At the r2SCAN level, LaKSi in Cmcm (remark: the magnetic order is undecided) shows a magnetization M of 0.05 μ_B/atom.